DFT results

crystal; case; method; remark; harmonic wavenumber (intensity-weighted mean) [cm-1]
OH-terminated α-cristobalite SiO2(101) with 4.9 single Si-OH groups per nm²; "band of the C-C stretch of CH2 bonded to two C (mixed with the bend of CH bonded to two C and Ir; 2 modes per cell) at the reacting site after the step O-H* + Ir(MeCp)(chd) → O-Ir(chd)* + MeCpH (chd = 1,3-cyclohexadiene), slab model with a cell area of 1.6 nm²"; DFT (PBEsol); "such values missed their lab check in r2SCAN+rVV10; the product may have lower forms"; 862